Computed values

According to r2SCAN+rVV10, MnPdNi10 in C2/m has a magnetization M of 1.0 μB per atom.
At the HISS level, PtNO₂F₆ in Cmmm (at 1 GPa) shows a maximum site-projected spin moment of 0.554 μB.